Computed values

Compound & Symmetry & System & Theory & Result \\
\hline
AgCo4Ni3 & P3m1, no. 156 & under biaxial strain of -2.25% in the (0001) plane & DFT-PBEsol & N(E) within ~0.2 eV of E_F 0.998 states/eV per atom; spin polarization P close to the Fermi level -66.44 %; maximum site-projected spin moment 1.706 Bohr magnetons; strain energy 18.10 meV atom⁻¹; average in-plane normal stress (+ tensile, − compressive) -12.11 GPa \\
C2N2Se & Cmce, no. 64 & under an applied pressure of 8 GPa & r²SCAN+D3(BJ) & theoretical band-gap energy 2.99 eV \\
V2Mn4GeSi & P4/mmm & - & BEEF-vdW & N(E) within ~0.2 eV of E_F 0.926 states/eV per atom \\
SrCu6As2 & P4/mmm, no. 123 & - & PET-OMAD-S (machine-learned potential) & G_Hill 29.21 GPa; Young's modulus E in the Hill approximation 77.47 GPa; elastic modulus C11 151.9 GPa; elastic modulus C12 6.79 GPa; elastic modulus C13 62.82 GPa; elastic modulus C33 98.75 GPa \\
FeCo4Cu3 & Pmmm & - & DFT-PBEsol & N(E) within ~0.2 eV of E_F 0.984 states/eV per atom; spin polarization P close to the Fermi level -64.33 %; maximum site-projected spin moment 2.581 Bohr magnetons \\
SC16 GaAs & - & -3% strain applied along the [111] axis & PET-MAD-S 1.6 (machine-learned potential) & strain energy 7.048 meV atom⁻¹; stress along the uniaxial loading direction (positive for tension) -3.601 GPa \\
Ti2Co2SiGe & Pmc2_1, no. 26 & Pmc21 site ordering, fraction of unlike pairs = 67% & HSE12s & N(E) within ~0.4 eV of E_F 0.473 states/eV per atom \\
MgMoIr2 & P4/mmm, no. 123 & - & hybrid DFT (HSE06) & theoretical band-gap energy 0.00 eV \\